First-principles data

* YNiP (yttrium nickel phosphide) (P63/mmc, hexagonal), neutral P on the Ni site, 36-atom cell, from the pure elements: HSE06 (remark: doubtful: it includes the strain energy of another functional's geometry) formation enthalpy 1.52 eV
* Y7Pt3 (P63mc), neutral H interstitial, 40-atom cell, Pt-rich: PBEsol (remark: doubtful: the cells may differ in a second way, such as a distortion that only some of them made, so their differences needn't come from the stated change) formation enthalpy -1.11 eV
* Ta-Ni compound Ta3Ni2 (I4/mmm, tetragonal), neutral Ta vacancy (14-fold site), 25-atom cell, Ta-rich: PET-OMat-S (machine-learned potential) formation enthalpy 2.93 eV
* Ca-Sc-Au-Al compound CaScAu4Al2 (R-3m, rhombohedral), neutral Au vacancy (10-fold site), 32-atom cell, from the pure elements: LDA (remark: doubtful: it includes the strain energy of another functional's geometry) formation enthalpy 1.16 eV